dissociation of adsorbed CH$_3$NCHC(CH$_2$)OH into adsorbed CH$_3$NCHC(CH$_2$)O and H on Ni/Si-terminated NiSi(010) (b < a < c setting) by RPBE//rev-vdW-DF2 (remark: not checked against measurements) → energy change of the surface reaction, each species adsorbed on its own -0.78 eV
initially clean Ir(100) after adsorption of 27.2 F atoms per nm², removal of one surface atom as IrF2(g), 1.18 nm² surface cell by RPBE//r2SCAN+rVV10 (remark: not checked against measurements; a rebuilt layer, which a real surface needn't reach; an upper bound) → energy required for removal at the least strongly held site found, any ligands being taken from the surface 1.59 eV
gas-phase reaction of PtF$_6$ with CH$_3$C(O)OH to form Pt(CH$_3$C(O)O)F$_5$ by proton transfer and HF elimination by PW6B95-D3(BJ)//ωB97X-D3(BJ) (remark: the same calculation in ωB97M-V missed its lab check on activation energies; strong spin-orbit coupling is left out) → TS enthalpy relative to isolated reactants (triplet surface, T = 298 K) -2.7 kJ/mol
(111) face of Ge with one Ge–H bond per top-layer atom, ordered monolayer of the alkyne C14H26 (Ge-H* + R-C≡CH → Ge-CH=CHR*, R = dodecyl), molecular coverage 3.61 nm⁻², 1 per periodic cell by BEEF-vdW on rev-vdW-DF2 geometries (remark: this kind of calculation missed its lab check; such changes were mostly too negative) → surface-dipole contribution to the work function change on coating (vacuum-level step, no band bending) -0.87 eV
chemisorbed C on ferromagnetic Ni(111), carbon in the energetically favored site, area density 2.1 nm⁻² by rev-vdW-DF2 → largest atomic displacement in the host lattice 0.09 Å, host deformation energy 0.11 eV
the aqueous cleavage of the Si-Ge bond of SiF3-Ge(SiH3)3 (a cluster model of SiGe) by OH⁻, 3 further explicit waters, etchant at 1 mol/L, associative path by ωB97M-V/SMD//B3LYP-D4 (remark: this method missed its lab check; the change with temperature is unreliable; rough, as its top isn't a saddle; ωB97M-V's barriers for Ge and SiGe are far above those from measured etch rates) → free energy of activation ΔG$_{act}$ (80 °C, max. rise from reactants or any prior minimum) 43.8 kJ/mol, log10 of the reaction rate per bond in 1/s from the Eyring equation at 80 °C with 1 M etchant 6.4
2H-tungsten diselenide (P6$_3$/mmc), substitutional O impurity at the Se site neighboring a substitutional O impurity at the Se site, D$_{3h}$-symmetric center with q = 0, 2H host with measured lattice constants by RPBE → d$_{avg}$(O–W) for the second of two defect O atoms (3 W neighbors) 2.086 Å, mean separation of one of the defect's two oxygen atoms from 3 neighbouring tungsten atoms 2.086 Å
quartz (silicon dioxide) (P3$_2$21), substitutional Hg impurity at the Si site, charge -1, spin 1/2, about C2 symmetry, nucleus: Si with 4 O at 1.59 to 1.63 Å, 3.21 Å from the atom with the most spin, mean of 2 alike by hybrid DFT (HSE06) (remark: the isotropic part lacks core polarization) → ²⁹Si HFC A$_{xx}$ (principal value of smallest magnitude) 5.55 MHz, median-magnitude eigenvalue of A(²⁹Si) 7.57 MHz, largest-magnitude principal value of the ²⁹Si hyperfine tensor 7.87 MHz
cleavage of one H atom from adsorbed CH$_2$CCHCCH to form CH$_2$CCHCC* and H* on the Sc/Si termination of ScSi(010) (axes chosen so that c < a < b) by r2SCAN+rVV10//rev-vdW-DF2 (remark: not checked against measurements) → energy change of the surface reaction, each species adsorbed on its own 0.47 eV
one HF molecule on free-standing graphene with a divacancy whose 4 rim atoms are replaced by N by transition-state theory on rev-vdW-DF2 on r2SCAN+rVV10 geometries (remark: not checked against measurements; rough, by a factor of ten or more; no tunnelling) → log10(k/s⁻¹) for crossing the permeation barrier, per pore, from the gas at 1 bar and 25 °C -44.6, log10(k/s⁻¹) for crossing the permeation barrier, per pore, from the gas at 1 bar and 400 °C -17.2
fluorinated anatase TiO2(101), with 5.2 terminal F and 5.2 bridging F per nm², after replacing 5.2 O per nm² by 2 F each, 1.16 nm² cell by r2SCAN+rVV10 (remark: a rebuilt layer, which a real surface needn't reach) → N$_{broken}$ (back bonds, per cell) 24
bare non-crystalline HfO$_2$, O atom (in CH3O; bonded to C, and to Hf of the surface) of reacted MeOH (split into CH3O (on Hf) and H (on O)), 0.84 nm⁻² coverage by HSE06 ΔSCF on r2SCAN+rVV10 geometries (remark: not checked against measurements; one small patch, and a learned potential made the glass; other products may be lower) → O 1s BE shift from O bonded to H and C in methanol vapor -3.14 eV
MgZnO$_2$ (Pmc2₁) with H replacing 1.56% of the O atoms, a dopant density of 6.6×10²⁰ cm⁻³, ordered alloy, periodic array of neutral dopants, site beside 2 Mg and 2 Zn, at the undoped r2SCAN lattice, site symmetry m, no spin-orbit coupling by DFT (r2SCAN) (remark: not checked against measurements; another form is close in energy, and other methods may prefer it) → carrier group velocity at the Fermi surface divided by that of the pristine host band, corrected for the array's zone folding 0.86, spectral weight of the unfolded band at the Fermi surface 88 %, H contribution to the band at the Fermi level 0.6 %, fraction of the band on the replaced host atom prior to doping, at the Fermi surface 1.0 %
corundum (aluminum oxide), substitutional Ga impurity at the Al site neighboring H at an interstitial site, charge 0, spin 1/2, about C3 symmetry, nucleus: H with 1 Ga at 1.86 Å, 1 Al at 1.96 Å and 6 O at 2.02 to 2.07 Å, part of the defect and with the most spin by PBEsol on HSE06 geometries (remark: this charge is never the stable one) → A$_{iso}$(¹H) 1231 MHz, electron–nuclear dipolar coupling A$_{dip}$ of ¹H (A∥ = A$_{iso}$ + 2A_dip) 7.92 MHz, spin density integrated over the atom's Voronoi cell 0.586 electrons
hydrogenated a-Si containing 10 atomic percent hydrogen (represented by H$_{12}$Si$_{108}$), reaction Si-H + NH3 → Si-NH2 + H2 of one molecule with one Si-H bond, at one representative 1.5 Å bond, attacked Si with bond lengths Si–H 1.50 Å and Si–Si 2.35, 2.36 and 2.36 Å, leaving H bonded to 1 Si by PBE0-D3(BJ) on r2SCAN+rVV10 geometries (remark: the same calculation in r2SCAN+rVV10 missed its lab check on reaction energies; a learned potential made the glass; some cells of the glass have a lower form) → overall reaction energy from the separated molecule and glass to the reacted glass and gaseous by-product (negative if exothermic) 0.00 eV
bare TiN(100) surface, surface Ti atom (bonded to 5 N and H; 0.1 Å below the adsorbate-free surface's top heavy atom) beside the adsorbed product of the step Si2H6 → SiH3* + SiH3*, 0.86 nm⁻² coverage by RPBE ΔSCF on r2SCAN+rVV10 geometries (remark: its lab check passed, but had no case like this; its calibration, in a metal, may not carry over; the product may have lower forms) → binding energy of the Ti 2p3/2 photoemission line (zero at the Fermi level, calibrated using one measured line) 454.70 eV